First-principles data

r²SCAN+rVV10 gives CuAuGa2Te4 [I-4] a shortest Cu–Te distance of 2.56 Å, a shortest Ga–Te distance of 2.63 Å and a shortest Au–Te distance of 2.71 Å.
r²SCAN+rVV10 predicts that PtI3Br [Cc] has a shortest Pt–Br distance of 2.50 Å and a shortest Pt–I distance of 2.67 Å.
r²SCAN+U+rVV10 predicts that CsNaWBr6 [P-31c] has a shortest W–Br distance of 2.56 Å, a shortest Na–Br distance of 2.90 Å and a shortest Cs–Br distance of 3.56 Å.
r²SCAN predicts that Ca2PdCu3Ge4 [P-4m2] has a shortest Cu–Ge distance of 2.39 Å, a shortest Pd–Ge distance of 2.48 Å and a shortest Ca–Ge distance of 3.19 Å.